CuPt-ordered In0.5Ga0.5P [R3m], (11-20) surface, 8.0 Å slab by PBE0@PBE → conduction band minimum below the vacuum level 3.4 eV
xenotime YPO4 [I41/amd], (110) surface, 7.3 Å slab by r2SCAN+rVV10 → conduction band minimum below the vacuum level 2.4 eV
alpha-PbO2-type SnO2 [Pbcn], (100) surface, 4.8 Å slab by HSE06@PBE → conduction band minimum below the vacuum level 6.4 eV; vs measured: SnO2 (P42/mnm): electron affinity = 4.5 eV
YAl2N3 [P-3m1], (10-10) surface, 13.4 Å film by PBEsol → conduction band minimum below the vacuum level 2.1 eV
Bi5SbTe9 [Cm], sheet, 2 layers by LDA → conduction band minimum below the vacuum level 4.7 eV
ordered Sn0.5Si0.5O2 [Cmmm], (010) surface, 9.7 Å slab by PW91 → conduction band minimum below the vacuum level 5.6 eV
rhombohedral BN, free-standing 2D crystal, number of layers: 2 by r2SCAN+rVV10 (remark: doubtful) → conduction band minimum below the vacuum level 1.0 eV; vs measured: BN (cubic, F-43m): electron affinity = -0.3 eV
alpha-V2O5, (010) surface, 5.8 Å slab by r2SCAN → conduction band minimum below the vacuum level 5.2 eV; vs measured: V2O5 (Pmmn): electron affinity = 6.46 eV
GeSb2Te4 [R3m], free-standing 2D crystal, 1L by LDA (remark: doubtful) → conduction band minimum below the vacuum level 4.9 eV
InGaS3 [R3c], (11-20) surface, 12.7 Å slab by HSE06@PBE (remark: doubtful: the cells may differ in a second way, such as a distortion that only some of them made, so their differences needn't come from the stated change) → conduction band minimum below the vacuum level 4.9 eV
ordered W0.5Mo0.5S0.5Te1.5 [Cm], free-standing 2D crystal, number of layers: 2 by r2SCAN+rVV10 (remark: doubtful) → conduction band minimum below the vacuum level 4.5 eV
Pb3CdS4 [R-3m], (11-20) surface, 4.1 Å slab by HSE06 → conduction band minimum below the vacuum level 2.7 eV
ordered Mg0.25Cd0.25Zn0.5O [P3m1], (11-20) surface, 8.4 Å slab by PBE → conduction band minimum below the vacuum level 4.5 eV
SrLaI4 [C2/c], (001) surface, 12.4 Å slab by PBEsol → conduction band minimum below the vacuum level 2.3 eV
ZnSeO4 [P2/c], (001) surface, 4.8 Å slab by HSE06@PBE (remark: doubtful: the cells may differ in a second way, such as a distortion that only some of them made, so their differences needn't come from the stated change) → conduction band minimum below the vacuum level 4.8 eV
hawleyite (CdS), (110) surface, 4.1 Å slab by HSEsol → conduction band minimum below the vacuum level 3.6 eV; vs measured: CdS (P63mc): electron affinity = 4.5 eV (approximate value)
MgZr2O5 [Cmcm], (001) surface, 5.2 Å slab by PBEsol → conduction band minimum below the vacuum level 2.0 eV
In3Al3P3Sb2As [P31m], (10-10) surface, 18.9 Å slab by LDA → conduction band minimum below the vacuum level 4.2 eV
HfZrO4 [Pmmn], (010) surface, 7.1 Å film by LDA → conduction band minimum below the vacuum level 2.6 eV
Sb2Se2Te [R3m], free-standing 2D crystal, 1L by LDA (remark: doubtful) → conduction band minimum below the vacuum level 4.5 eV
Mg3H2Cl4 [I4/mmm], (100) surface, 10.9 Å slab by HSE06@PBE → conduction band minimum below the vacuum level 2.9 eV
SiO2, (0001) film, about 7 Å thick, with Se for the outermost O by PBE → conduction band minimum below the vacuum level 4.0 eV
cubic Ag2O, (111) surface, 8.3 Å slab by PBE → conduction band minimum below the vacuum level 4.6 eV
ordered In0.5Ga0.5N, film, in (010) orientation,, thickness: approx. 12 Å, indexing: ordered cell, substitution: Sc for outermost In by rSCAN → conduction band minimum below the vacuum level 2.4 eV